DFT results

Interstitial O in Re [P63/mmc] (under 1 bar of O2, if no compound forms) was studied in PBEsol on rescaled r2SCAN geometries (remark: the same calculation in r2SCAN missed its lab check on heats of solution), where its log10 of the solubility in O atoms per host atom (100 °C) equals -6.7, its log10 of the solubility in O atoms per host atom (400 °C) equals -5.9 and its log10 of the solubility in O atoms per host atom (800 °C) equals -5.4.